First-principles data

Calculations on KCa2(HPO4)(H2PO4)3·2H2O (space group No. 1) with HSE06 yield a calculated band gap of 7.22 eV.
With HSE06, we obtain for BaDy2CoO5 (space group No. 71) (remark: 4f levels left out) a calculated least direct gap of 3.18 eV.
With HSE06, we obtain for Ce2PuS6 (space group Immm) a calculated least direct gap of 1.41 eV.
With r²SCAN, we obtain for K6CdF8 (space group No. 225) a nearest neighbours (Cd–F) of 2.25 Å and a nearest neighbours (K–F) of 2.64 Å.